Calculated properties

Q: What does r2SCAN+rVV10 give for a gain peak (mostly the Si-H stretch of SiH bonded to three Si) in the infrared difference spectrum (after less before, reacting groups only, field normal to the surface, 20 cm-1 line width) of the step N-H* + Hf(NEtMe)4 → N-Hf(NEtMe)3* + HNEtMe on NH2/H-terminated Si(100)-(2×1) (one of each per dimer, all NH2 on the same side of the dimer row) (1.2 nm² surface cell) (remark: not checked against measurements; the product may have lower forms)?
A: The IR intensity gain per cell, expressed as a single line of equal peak height is 7.4 km/mol.

Task: estimate the r2SCAN+rVV10 result for a gain peak (mostly the symmetric C-H stretch of CH3 bonded to N) in the infrared difference spectrum (after less before, reacting groups only, field normal to the surface, 20 cm-1 line width) of the step O-HfCl3* + MeNH2 → O-HfCl2(NHMe)* + HCl (earlier: HfCl4 binds at O-H and loses Cl as HCl) on α-cristobalite SiO2(101) with 4.9 single silanols per nm² (1.6 nm² cell) (remark: not checked against measurements; the product may have lower forms).
Answer: IR intensity gain per cell, expressed as a single line of equal peak height 6.7 km/mol